wurtzite-structure (B4) CoO(0001) with 5.7 bridging OH per nm², standing in for the native oxide of cobalt, reaction Ru(tmm)(CO)3 → Ru(tmm)(CO)2* + CO (Ru(tmm)(CO)3 = tricarbonyl(trimethylenemethane)ruthenium) at a full inhibitor layer of 3-hexyne (bound by hexyne + H* → C6H11*; 2.8 per nm²), less one molecule per cell,, surface cell area 1.40 nm² by HSE06-D3(BJ)//r2SCAN+rVV10 (remark: not checked against measurements) => reaction energy (from the separated reactants to the adsorbed products) 0.54 eV, reaction energy (from the separated reactants to the separated products) 0.54 eV
(0001) surface of ruthenium with all fcc hollow sites occupied by hydrogen atoms, reaction Ru(dmbd)(CO)3 → Ru(dmbd)(CO)2* + CO* (Ru(dmbd)(CO)3 = tricarbonyl(2,3-dimethylbutadiene)ruthenium), 1.01 nm² periodic slab, gas held at 10 Pa by transition-state theory on optB88-vdW//r2SCAN+rVV10 (remark: r2SCAN+rVV10 missed its lab check on sticking probabilities; another reaction may be faster; the saddle may be that of another motion; with estimated vibrations) => log10 of the rate constant of the reaction from the adsorbed state in s⁻¹ (250 °C) 5.3
amorphous SiO2 with 4.1 OH per nm², reaction O-H* + MoO2Cl2 → O-MoO2Cl* + HCl at a full inhibitor layer of phenylphosphonic acid (bound by PhPO3H2 + OH* → PC6H6O3* + H2O; 3.4 per nm²), 1.45 nm² cell by r2SCAN+rVV10 (remark: not checked against measurements; a higher saddle may lie on the way; a surface atom is drawn up, over an unknown barrier; an unconfirmed saddle; one patch of a glass that a learned potential made; the slab has a lower form) => transition-state energy (relative to the separated reactants) 1.17 eV, activation barrier (from the adsorbed state) 2.29 eV
a-HfO2 with a surface OH coverage of 6.7 per nm², Hf(NO3)4 adsorbed on a full inhibitor layer of aniline (bound by aniline + OH* → C6H6N* + H2O; 4.2 per nm²), less one molecule per cell,, 1.19 nm² periodic slab, gas held at 10 Pa by transition-state theory on r2SCAN+rVV10 (remark: not checked against measurements; one patch of a glass that a learned potential made; with estimated vibrations) => log10 of the equilibrium fractional coverage by the intact molecule, ignoring reactions (250 °C) -6.8
4H-SiC(0001), with one H on each top Si atom, reaction Si-H* + Ru(PhEt)(Et-chd) → Si-Ru(Et-chd)(PhEt·H)* (Ru(PhEt)(Et-chd) = (1-ethyl-1,4-cyclohexadiene)(ethylbenzene)ruthenium), 0.98 nm² cell by HSE06-D3(BJ)//r2SCAN+rVV10 (remark: not checked against measurements; on the hexagonally stacked one of this polytype's two terraces) => reaction energy (from the separated reactants to the adsorbed products) 1.46 eV
bare (100) face of TiN, MoO2Cl2 adsorbed on a full inhibitor layer of hexafluoroacetylacetone (enol) (bound by Hhfac → C5HO2F6* + ½ H2; 2.8 per nm²), less one molecule per cell,, surface cell area 1.78 nm² by r2SCAN+rVV10 (remark: not checked against measurements; its electronic state is in doubt) => molecular adsorption energy (negative if bound) -2.97 eV
pristine W(110), reaction [C3H2N2]H* + HfCl4 → [C3H2N2]HfCl3* + HCl at a full inhibitor layer of imidazole (bound by imidazole → C3H3N2* + ½ H2; 6.1 per nm²), surface cell area 1.48 nm² by r2SCAN+rVV10 (remark: not checked against measurements) => transition-state energy (relative to the separated reactants) 0.84 eV, activation barrier (from the adsorbed state) 1.99 eV, reaction energy (from the separated reactants to the adsorbed products) 0.63 eV, reaction energy (from the separated reactants to the separated products) 0.95 eV
pristine Cu(111), reaction [C6H6N]* + Ta(NMe2)5 → NMe2* + [C6H6N]Ta(NMe2)4 (Ta(NMe2)5 = pentakis(dimethylamido)tantalum) at a full inhibitor layer of aniline (bound by aniline → C6H6N* + ½ H2; 5.4 per nm²), less one molecule per cell,, surface cell area 1.48 nm² by optB88-vdW//r2SCAN+rVV10 (remark: not checked against measurements; a surface atom is drawn up, over an unknown barrier) => reaction energy (from the separated reactants to the separated products) 1.64 eV
bare (100) face of TiC, reaction HfCp(NMe2)3 → Hf(C5H5)(NMe2)2* + NMe2* (HfCp(NMe2)3 = (cyclopentadienyl)tris(dimethylamido)hafnium), 1.21 nm² periodic slab, gas held at 10 Pa by transition-state theory on rev-vdW-DF2//r2SCAN+rVV10 (remark: this method missed its lab check on sticking probabilities; a higher saddle may lie on the way; crowded by its periodic images; the saddle covers only part of the step; the saddle may be that of another motion) => Arrhenius activation energy of the reaction from the adsorbed state (250 °C) 0.38 eV, log10 of the rate constant of the reaction from the adsorbed state in s⁻¹ (250 °C) 9.1, log10 of the reverse rate constant in s⁻¹ (250 °C) 6.5, log10 of the forward rate per site in s⁻¹, ignoring the reverse reaction (250 °C) 1.8
Ge(100)-(2×1):H with one H per dimer atom, aniline adsorbed, surface cell area 1.28 nm² by r2SCAN+rVV10 => change in the cell's dipole moment on adsorption (positive if its positive end points outward) 0.02 e Å, zero-point correction to the adsorption energy 0.01 eV, harmonic entropy of adsorption (250 °C, 1 bar) -152 J/(mol K)
Ru(0001) with 1 ML H in fcc hollow sites versus amorphous SiO2 with 4.1 OH per nm², initial uptake of tricarbonyl(trimethylenemethane)ruthenium with no inhibitor, precursor supplied at 10 Pa by transition-state theory on optB88-vdW//r2SCAN+rVV10 (no better than guessing on published processes) (remark: r2SCAN+rVV10 missed its lab check on sticking probabilities; first steps on ideal surfaces, not a film's selectivity; one patch of a glass that a learned potential made; the reference surface relaxed to a lower form; the slab has a lower form; this approach missed its lab check on selectivity) => log10 of the uptake rate on H-covered Ru over that on SiO2 (150 °C) -11.3
amorphous Si3N4 with 4.3 NH2 and 4.3 NH per nm², reaction N-H* + HfCl4 → N-HfCl3* + HCl at a full inhibitor layer of pinacolborane (bound by HBpin + H* → BC6H12O2* + H2; 1.7 per nm²), 1.16 nm² cell, gas at 10 Pa by transition-state theory on ωB97M-V//r2SCAN+rVV10 (remark: not checked against measurements; an unconfirmed saddle; its edge-sharing tetrahedra may be unusually reactive; one patch of a glass that a learned potential made; the separated products may be too high; the slab has a lower form; with estimated vibrations) => log10 of the net rate per site in s⁻¹, ignoring competing reactions (150 °C) -4.5, log10 of the net rate per site in s⁻¹, ignoring competing reactions (250 °C) -1.2, log10 of the net rate per site in s⁻¹, ignoring competing reactions (350 °C) 1.1
a-Al2O3 with a surface OH coverage of 7.2 per nm², reaction C8H11O2Si* + H* → C6H6 + C2H6O2Si* at a full inhibitor layer of trimethoxy(phenyl)silane (bound by SiPh(OMe)3 + H* → SiC8H11O2* + CH4O; 1.8 per nm²), surface cell area 1.11 nm² by transition-state theory on HSE06-D3(BJ)//r2SCAN+rVV10 (remark: r2SCAN+rVV10 missed its lab check on layers' densities and losses; one patch of a glass that a learned potential made; the slab has a lower form; with estimated vibrations) => log10 of the net rate per site in s⁻¹, ignoring competing reactions (150 °C) -6.8, log10 of the net rate per site in s⁻¹, ignoring competing reactions (250 °C) -3.1, log10 of the net rate per site in s⁻¹, ignoring competing reactions (350 °C) -0.6, log10 of the net rate per site in s⁻¹, ignoring competing reactions (450 °C) 1.3
pristine Pt(111), reaction C5H7O2* + H2O → Hacac + OH* at a full inhibitor layer of acetylacetone (enol) (bound by Hacac → C5H7O2* + ½ H2; 2.4 per nm²), 1.67 nm² periodic slab, gas held at 10 Pa by transition-state theory on rev-vdW-DF2//r2SCAN+rVV10 (remark: r2SCAN+rVV10 missed its lab check on layers' densities and losses; a higher saddle may lie on the way; other bonds change too; the loss may only thin the layer) => log10 of the net rate per site in s⁻¹, ignoring competing reactions (150 °C) -11.4, log10 of the net rate per site in s⁻¹, ignoring competing reactions (250 °C) -9.0, log10 of the net rate per site in s⁻¹, ignoring competing reactions (350 °C) -7.3, log10 of the net rate per site in s⁻¹, ignoring competing reactions (450 °C) -6.1
pristine Rh(111), bis(ethylcyclopentadienyl)ruthenium adsorbed on a full inhibitor layer of butanethiol (bound by BuSH → C4H9S* + ½ H2; 7.0 per nm²), surface cell area 0.99 nm² by optB88-vdW//r2SCAN+rVV10 (remark: not checked against measurements; its electronic state is in doubt; r2SCAN+rVV10's magnetism here may be an artefact) => molecular adsorption energy (negative if bound) -0.83 eV
pristine Co(0001), reaction C4H7O* + H2 → butanal + H* at a full inhibitor layer of butanal (bound by butanal → C4H7O* + ½ H2; 6.1 per nm²), 1.47 nm² periodic slab, gas held at 10 Pa by transition-state theory on r2SCAN+rVV10 (remark: this method missed its lab check on layers' densities and losses; a higher saddle may lie on the way; an upper limit; the reference surface relaxed to a lower form; the surface rearranged as it relaxed) => log10 of the reaction probability per collision (250 °C) -7.5